Simulation summary

With transition-state theory on HSE06-D3(BJ)//r2SCAN+rVV10, we obtain for the reaction O-H* + Ru(EtCp)2 → O-Ru(EtCp)* + EtCpH (Ru(EtCp)2 = bis(ethylcyclopentadienyl)ruthenium) at a full inhibitor layer of 1,3-diisopropylimidazol-2-ylidene (bound by IiPr + H* → C9H17N2*; 0.7 per nm²) on amorphous SiO2 surface with an OH density of 4.1 nm⁻² (1.45 nm² cell, gas at 10 Pa) (remark: not checked against measurements; one patch of a glass that a learned potential made; the slab has a lower form; with estimated vibrations) a log10 of the first-order rate constant for desorption of the gaseous product in s⁻¹ at 250 °C of 2.9. With transition-state theory on r2SCAN+rVV10, we obtain for the reaction C2H5* → C2H4 + H* at a full inhibitor layer of iodoethane (bound by EtI → C2H5* + I*; 1.7 per nm²) on bare TiN(100) (1.78 nm² cell) (remark: this method missed its lab check on layers' densities and losses) a log10 of the first-order rate constant for desorption of the gaseous product in s⁻¹ at 250 °C of 8.9.